compound, space group, method, V/N [Å³ per atom]
AlGaIn2S6, C2/c, r2SCAN, 23
Al2SiSe, I-42d, r²SCAN-L, 23